compound, symmetry, system, method, result
Fe3Co, Immm, biaxially strained by +3% in the (010) plane, r2SCAN, DOS near E_F (about ±0.2 eV) 0.388 states/eV per atom; average Fermi velocity 5.281 10⁵ m/s; spin polarization near the Fermi level -30.78 %; largest local spin magnetic moment μ_spin 2.930 Bohr magnetons; energy relative to the unstrained structure 20.67 meV atom⁻¹; half-trace of the in-plane stress tensor (compression negative) 8.935 GPa
Nb3Si2, P4/mbm, +1.6% biaxial strain in the (100) plane, LAK, DOS near E_F (about ±0.2 eV) 0.599 states/eV per atom
Sc4Sb2SiP, P-3m1, -, r2SCAN, DOS near E_F (about ±0.2 eV) 0.349 states/eV per atom; VRH shear modulus G 36.05 GPa; Young's modulus (Voigt–Reuss–Hill average) 93.82 GPa; elastic tensor component C11 101.7 GPa; elastic tensor component C12 56.29 GPa; elastic tensor component C13 67.70 GPa
ZrTi4Ir, C2/m, "under biaxial strain of +2.25% in the (001) plane, other dimensions fixed", BEEF-vdW, DOS near E_F (about ±0.2 eV) 1.229 states/eV per atom; energy relative to the unstrained structure 14.10 meV atom⁻¹; half-trace of the in-plane stress tensor (compression negative) 6.104 GPa